First-principles data

formula & symmetry & system & theory & remark & ²⁹Si HFC A$_{xx}$ (principal value of smallest magnitude) [MHz] & middle principal silicon-29 HFC value by magnitude [MHz] & largest-magnitude principal component of A(²⁹Si) [MHz] \\
\hline
Si & - & carbon-carbon pair (C$_{\mathrm{i}}$–C$_{\mathrm{Si}}$), charge -1, spin 1/2, about C2v symmetry, nucleus: Si with 1 C at 1.89 Å and 3 Si at 2.35 to 2.42 Å, 1.89 Å from the atom with the most spin, mean of 2 alike & HSE06 & the isotropic part lacks core polarization & 33.1 & 34.9 & 36.1 \\
4H-SiC & P63mc & O on C's site next to a vacancy of C, 4H polytype, charge +1, spin 1/2, on the hexagonal site of C and the quasi-cubic site of C, about Cs symmetry, nucleus: Si with 4 C at 1.88 to 1.93 Å, 3.12 Å from the atom with the most spin, mean of 2 alike & HSE06 & rough, as it's sensitive to the k-mesh; the isotropic part lacks core polarization & -5.45 & -5.52 & -8.58 \\